First-principles data

Crystal; Space group; Case; Theory; Remark; Result
titanium disilicide; Cmcm; titanium-site vanadium, rich limits set by the pure elements or spontaneous vacancies, ignoring other compounds; PBEsol on r²SCAN geometries; not checked against measurements; "solution energy of V under Ti-rich conditions, relative to bulk V 0.90 eV; solution energy of V under Si-rich conditions, relative to bulk V -1.11 eV"
CH3CH* → CH3C* + H* step on the (101) face of Al/Cu-terminated θ-CuAl2; -; -; rev-vdW-DF2; this method missed its lab check; barrier height from the adsorbed reactant to the transition state 1.15 eV
(101)-oriented alpha-cristobalite SiO2 with a silanol number of 4.9 OH/nm2 (all single silanols); -; reaction O-H* + GeH4 → O-GeH3* + H2 (first ligand exchange), 1.63 nm² cell; HSE06-D3(BJ)//r²SCAN+rVV10; -; "calculated E_LUMO − E_HOMO of the thin slab before the step (surface states counted) 7.75 eV; highest occupied orbital energy E_HOMO of the unreacted slab (vacuum level at zero) -9.20 eV; vacuum-referenced LUMO level of the slab prior to the reaction -1.45 eV; calculated E_LUMO − E_HOMO of the thin slab in the TS configuration (surface states counted) 5.75 eV; calculated electronic gap of the thin slab model with its surface states following the reaction and release of any volatile product 7.43 eV; highest occupied level of the slab relative to the vacuum level after the reaction and removal of any gaseous product -8.71 eV"
PbZrO3; Pbam; Al on Pb's site, on the 4h site with 8 O neighbours at a mean 2.73 Å; r²SCAN with HSE06 band edges; "a further charge may be stable; this method missed its lab check"; lowest stable charge state -1 e
hafnium(IV) oxide; Pca2_1; tantalum–scandium defect pair (Ta_Hf–Sc_Hf), charge -1, spin 1/2, about C1 symmetry, nucleus: Hf with 7 O at 2.03 to 2.26 Å, 3.41 Å from the atom with the most spin; DD-PBE0 on HSE06 geometries; the electron may be partly the host's own; site spin magnetisation (Voronoi-cell integration) 0.007 electrons
4H-carborundum; P6_3mc; sulfur–boron defect pair (S_C–B_C), 4H polytype, charge +1, on the C site with 4 Si at 1.89 Å and the C site with 4 Si at 1.88 to 1.90 Å, atom: S with 4 Si at 2.17 to 2.20 Å, part of the defect; r²SCAN ΔSCF; such values missed their lab check, which had only other elements; "S 2p core-level shift with respect to S_C in the +2 charge state -0.53 eV; initial-state contribution to the S 2p core-level shift relative to substitutional S on the C site in charge state +2 -0.51 eV; S 2p XPS shift due to final-state effects (referenced to sulfur substituting for carbon in the +2 charge state) -0.02 eV"
short-circuited metal-insulator-metal stack (metal: Pt(111), insulator: wurtzite Al0.67Sc0.33N(0001)); -; 8 cation planes thick, ordered alloy with zigzag chains of the rarer cation, fcc Pt strained to fit the film, abrupt single-domain model, polarized from bottom to top, with one N vacancy in the layer of cation plane 7 from the bottom, one per 55 Å², neutral cell, planes counted from the interface that the polarization points away from; r²SCAN+rVV10; not checked against measurements; "Fermi-level density of states of cation layer 1 0.020 per eV per cation; Fermi-level density of states of cation layer 2 0.0028 per eV per cation; Fermi-level density of states of cation layer 3 0.00033 per eV per cation; Fermi-level density of states of cation layer 4 8.2e-05 per eV per cation; Fermi-level density of states of cation layer 5 0.00017 per eV per cation; Fermi-level density of states of cation layer 6 0.0011 per eV per cation"
amorphous HfO2 on an amorphous In3GaZn2O8 substrate; -; "O vacancy with added NH (charge +2; 0.4 Å into the amorphous In3GaZn2O8 from the interface; nearest its centre are H at 1.7 Å, N at 1.7 Å and O at 1.9 Å) in a stack"; PBEsol on HSE06 geometries; "atoms' shifts narrowly missed their lab check; one small model of the interface; includes a wider rearrangement of the stack; the passivant doesn't stay bonded at the defect; a lower structure may be missing"; "initial-state O 1s XPS shift produced by the defect at a single atomic site 3.7 Å from its center 0.19 eV; initial-state In 3d XPS shift produced by the defect at a single atomic site 3.8 Å from its center 0.24 eV; initial-state O 1s XPS shift produced by the defect at a single atomic site 3.9 Å from its center 0.32 eV; initial-state Zn 2p XPS shift produced by the defect at a single atomic site 3.9 Å from its center 0.33 eV; initial-state Zn 2p XPS shift produced by the defect at a single atomic site 4.5 Å from its center 0.26 eV"
initially bare Cu(111), then modified (added Cl: 9.1 per nm²); -; recoil ejection of CuCl from the surface, kick along the outward normal to the group CuCl as a whole with ligands that it shared with its neighbours, which has 9 Cu-Cu, 2 Cu-Cl and 2 Cl-Cu bonds to the surface and whose Cu lies 1.60 Å below the highest atom, 0.66 nm² cell at 0 K, one trajectory after a recoil of 5.297 eV; r²SCAN molecular dynamics; -; "upward displacement of the CuCl after 16.43 fs 0.52 Å; upward displacement of the CuCl after 33.85 fs 1.01 Å; upward displacement of the CuCl after 54.49 fs 1.54 Å; upward displacement of the CuCl after 76.49 fs 2.07 Å; upward displacement of the CuCl after 97.16 fs 2.54 Å; upward displacement of the CuCl after 120.81 fs 3.04 Å"
disilicon dinitride oxide; Cmc2_1; fluorine–boron defect pair (F_O–B_Si), charge -1, spin 1/2, about C1 symmetry, nucleus: B with 3 N at 1.47 to 1.49 Å, part of the defect, 3.5 Å from the atom with the most spin; HSE; "this charge is never the stable one; in a test radical the isotropic part was over 25% off the all-electron value"; "isotropic ¹¹B hyperfine coupling constant -0.56 MHz; b(¹¹B) (A∥ = a + 2b) 0.96 MHz"
adsorbate-free Pd(111); -; "C atom (in C6H14NSi; bonded to H, N and 2 C; one of 2 alike) of reacted SiH3(NiPr2) (split into C6H14NSi (on Pd) and 3 × H (on Pd)), coverage 0.95 per nm²"; PBEsol ΔSCF on r²SCAN+rVV10 geometries; "its lab check passed, but had no case like this; other products may be lower; the hole is probably overscreened in this small cell; a charge-transfer final state, so the main line may lie higher"; binding energy of the C 1s photoemission line (zero at the Fermi level, calibrated using one measured line) 285.82 eV
H-covered InN(0001); -; reaction AlCH3(g) + H* → AlH(CH3)* (insertion in a surface bond) at a surface In atom, H on three top atoms in four, 1.30 nm² cell; r²SCAN+rVV10; "not checked against measurements; a carrier lies partly on the slab's underside"; "energy barrier measured from the adsorbed state 0.58 eV; ΔE_TS with reactants at infinite separation as reference -2.18 eV; reverse barrier 0.52 eV"
Y_Hf–V_O pair at the 180° (110) DW in polar o-phase Hf0.5Zr0.5O2 (Pca2_1); -; with the tetragonal pattern reversed and the polar layers in register, cations ordered in planes that alternate along c, charge +1, defect at (0, 0, 0) and (0.25, -0.25, 0.25) of the non-polar parent's cell, 3-fold O site, one defect per 74 Å² of wall, wall moving with oxygen crossing the cation plane; HSE06 on r²SCAN+rVV10 geometries; "not checked against measurements; depends on the cell's width; a lower path may be missing; an upper bound; uncorrected for its images' field, which can attract the wall"; "E_a for the wall step through the defect, easier direction 0.230 eV; migration barrier for the domain-wall step through the defect, harder direction 1.238 eV; highest overall energy barrier for domain-wall motion past the defect in the easier direction 1.378 eV; overall activation energy for the domain wall to cross the defect, harder direction 1.378 eV"
GaAlAs2 (P-4m2) with a substitutional Zn concentration of 3.4×10²⁰/cm³ (3.12% of Al lattice sites); -; ordered alloy, periodic array of neutral dopants, at the undoped r2SCAN lattice, no spin-orbit coupling; TASK on r²SCAN geometries; not checked against measurements; "doped-to-undoped band velocity ratio at the Fermi surface, corrected for supercell band folding 0.96; Fermi-surface spectral weight of the unfolded band 88 %; contribution of zinc orbitals to the band on the Fermi surface (FS) 2.5 %; wavefunction weight of the undoped band on the replaced atom at k_F 0.2 %"
zircon (ZrSiO4); -; silicon-site copper (Cu_Si); DD-RSH-CAM; this method missed its lab check on levels; "zero-phonon energy for electron capture at a centre of charge -1 4.91 eV; structural relaxation energy after a defect of charge -1 captures an electron 1.32 eV; mean phonon energy E_ph for capture of an electron by the -1 charge state 93 meV; Huang–Rhys factor S (lower bound, electron capture, q = -1) 14.1; classical electron capture barrier ΔE_b (initial charge -1) 2.44 eV; E_em (radiative e⁻ capture, initial charge -1) 3.59 eV"
Co(CO)3(ads) → Co(CO)2(ads) + CO(ads) on CoSi2(111) (Si termination, Co precoverage 2.7 nm⁻²); -; 1.12 nm² cell; harmonic transition-state theory on rev-vdW-DF2; this method missed its lab check on clean surfaces' barriers; "log10(k_1/s⁻¹), forward step, T = 200 °C 11.5; log10(k_1/s⁻¹), forward step, T = 300 °C 11.7; log10(k_1/s⁻¹), forward step, T = 400 °C 11.9"
monoclinic gallium sesquioxide; -; sulfur–magnesium defect pair (S_O–Mg_Ga), charge +3, on the O site with 3 Ga at 1.84 to 1.94 Å and the Ga site with 6 O at 1.94 to 2.07 Å, atom: O with 1 S at 1.61 Å, 1 Ga at 1.94 Å and 1 Mg at 2.20 Å, 1.6 Å from the defect; r²SCAN; -; "net Bader charge on O in the ground state -1.26 e; O Bader charge variation ΔQ with respect to the perfect lattice 0.04 e"
bilayer of HfSSe (Se-Hf-S from the bottom) on GaSe in AbbA AbC stacking; -; sites lettered from the bottom, anions in capitals, strained to a common lattice; LDA; not checked against measurements; "stacking energy ΔE referenced to AbbA BcA 68.27 meV per unit cell; interlayer distance between facing atomic planes 3.658 Å; potential step (top vacuum minus bottom vacuum) -90.2 mV"
gallium mononitride; -; cadmium–boron defect pair (Cd_Ga–B_Ga), charge 0, spin 1/2, about C1 symmetry, nucleus: N with 1 B at 1.65 Å and 3 Ga at 2.00 to 2.01 Å, 2.51 Å from the atom with the most spin; PBEsol on HSE06 geometries; -; "a_iso(¹⁴N) 8.21 MHz; axial part b of the ¹⁴N hyperfine interaction (A∥ = a_iso + 2b) 3.39 MHz; ¹⁴N NQCC 0.84 MHz; site spin magnetisation (Voronoi-cell integration) 0.065 electrons"
indium gallium zinc oxide; P2/m; vacancy–silicon defect pair (Vac_In–Si_Ga), with its cations ordered, on the In site with 6 O neighbours at a mean 2.19 Å, net spin 2 μB at charge 0 and 1 μB at charge -1; HSE; "one charge is never the lowest (negative U); the same atoms are lower as another defect; such energies were too low in their lab check"; "vertical photoluminescence energy for electron capture at charge 0 0.81 eV; vertical photoionisation energy for hole release from charge state 0 2.21 eV"
α-Al2O3; R-3c; Mo on Al's site, net spin 1 μB at charge -2 and 0 μB at charge -3; HSE; -; "trap level E_t − E_v (3-/2-) 7.92 eV; trap depth E_c − E_t (3-/2-) 0.19 eV"
the reaction Al(CH3CH(CH2)CH3)2(Cp)* → Al(CH3CH(CH2)CH3)(Cp)* + CH3CH(CH2)CH3* on Al/Ir-terminated IrAl(110); -; -; harmonic transition-state theory on rev-vdW-DF2; "this method missed its lab check on barriers; an adsorbate's ring lies on the surface, and has nearly left its metal"; "log10(k_1/s⁻¹), forward step, T = 200 °C 8.6; log10(k_1/s⁻¹), forward step, T = 300 °C 9.4; log10(k_1/s⁻¹), forward step, T = 400 °C 10.0; base-10 logarithm of the per-site reverse rate constant in s⁻¹ at 300 °C and unit coverages 5.3"
gaseous Co(CF3)(CO)4⁺; -; cation of: tetracarbonyl(trifluoromethyl)cobalt; ωB97M-V//ωB97X-D3(BJ); -; multiplicity of the electronic ground state 2
nickel monosilicide; Pnma; cadmium diffusion by exchange with a vacancy, on Si's site, paired with a vacancy of Si, axes b < a < c; optB86b-vdW on r²SCAN geometries; not checked against measurements; impurity–vacancy binding energy (positive if attractive) 0.00 eV
non-crystalline In-Zn oxide of metal composition In:Zn = 1:3; -; "In atom (with a share of the trapped electrons; neighbours O at 2.19, 2.21, 2.24 and 2.36 Å; H at 2.32 Å; nearest metal In at 2.88 Å; 2.06 Å from the defect) at an O vacancy holding one H (charge -1; as H on metal; the missing O was bonded to 2 In and 1 Zn; nearest metals Zn at 1.9 Å, In at 2.1 Å, In at 2.2 Å, Zn at 2.6 Å and Zn at 2.9 Å)"; LAK ΔSCF on r²SCAN geometries; "not checked against measurements; a learned potential made the glass; it may ionize in a larger cell; metals trap two of the electrons, and in HSE06 such forms are almost never as stable as charge +1; without the cell's charged background, about 0.2 eV higher per unit of positive charge"; In 3d core-level shift (CLS) from the mean In binding energy in the pristine film -0.32 eV
bare Ge(100), with buckled dimers (p(2×2)); -; N atom (bonded to 2 C and Zr) of intact adsorbed ZrCp(NMe2)3, coverage 0.78 per nm²; PBEsol ΔSCF on r²SCAN+rVV10 geometries; "not checked against measurements; less sure, as electrons probably drifted into a level that the hole pulls down"; N 1s CLS relative to gas-phase ZrCp(NMe2)3 reference (N bonded to 2 C and Zr, mean over 3 atoms) 1.10 eV
Sn/Ir(111) (single adatom, B step, triangular microfacet); -; -; transition-state theory on RPBE with r²SCAN+rVV10's prefactor; the same calculation in r2SCAN+rVV10 missed its lab check on barriers; "k_edge per path for hopping along the step foot (T = 25 °C) 900000 s⁻¹; k_edge per path for hopping along the step foot (T = 100 °C) 1.6e+07 s⁻¹; k_edge per path for hopping along the step foot (T = 250 °C) 4.3e+08 s⁻¹; k_edge per path for hopping along the step foot (T = 400 °C) 2.7e+09 s⁻¹"
diffusion of the interstitial N along the coincidence interface of Al-terminated θ-CuAl2(001) with N-terminated WC-type TaN(0001); -; matched at 3:15 surface cells, rotated by 15°, TaN strained by 0.1% and -3.7%; GGA-PBEsol; "the same calculation in r2SCAN missed its lab check; an idealized interface; some host atoms leave their sites in the lowest form"; "ΔE_m ([010]) 1.64 eV; ΔE_m ([-100]) 1.64 eV; minimum migration barrier over directions, relative to the bulk value 0.09 eV; migration barrier in the easiest direction minus the bulk's, plus the segregation energy -0.15 eV"
reaction Ru(C2H5)Cp(CO)2* → Ru(CH3CH)Cp(CO)2* + H* on Ru(10-15) precovered with 1.8 (Cp) per nm²; -; 1.69 nm² cell; rev-vdW-DF2; "this method missed its lab check on clean surfaces' barriers; the barrier may be far too high, as the path may not begin at the reactant's lowest pose"; "barrier height from the adsorbed reactant to the transition state 0.40 eV; energy of the activated complex relative to the reactant in the gas phase -2.73 eV"
amorphous InGaZnO_x (In/Ga/Zn molar ratio 5/1/6); -; "O atom (bonded to 1 In, 1 Ga and 1 Zn; 3.73 Å from the defect) at an O vacancy (charge +2; the missing O was bonded to 2 In and 2 Zn; nearest metals Zn at 2.2 Å, In at 2.2 Å, Zn at 2.6 Å, In at 2.6 Å and Ga at 3.3 Å)"; r²SCAN; "not checked against measurements; a learned potential made the glass; without the cell's charged background, about 0.2 eV higher per unit of positive charge; with the core hole its sign may differ"; "initial-state oxygen 1s core-electron binding energy minus its mean value in the film without defects -0.08 eV; defect-induced initial-state shift in the O 1s binding energy of the same atom 0.05 eV"
adsorbed SiH3SiH2SiH2 on the silicon-terminated (10-12) surface of TaSi2 already bearing 3.9 N(CH3)2 per square nanometer; -; 1.53 nm² cell; r²SCAN+rVV10//rev-vdW-DF2; "the same calculation in rev-vdW-DF2 missed its lab check on clean surfaces; the surface itself rearranges; the layer rearranges into a higher form than its reference, and a lower one may exist; an adsorbed state may be short-lived"; "E_f (vs. SiH4(g), H2(g)) -0.43 eV; ΔE_ads relative to the clean surface (positive = weaker adsorption) 1.31 eV"
H-terminated Si0.5Ge0.5(100)-(2×1) (one H per dimer atom); -; "C atom (in C12H15Ru; bonded to H, 2 C and Ru; one of 7 alike) of reacted (benzene)(1,3-cyclohexadiene)ruthenium (turned into C12H15Ru (with H from the slab, on Si)), coverage 0.82 per nm²"; HSE06 ΔSCF on r²SCAN+rVV10 geometries; "not checked against measurements; one random arrangement of the alloy; other products may be lower"; core-level C 1s binding-energy shift (relative to C bonded to H, 2 C and Ru in gaseous Ru(C6H6)(chd), a weighted mean over 10 such atoms) -0.46 eV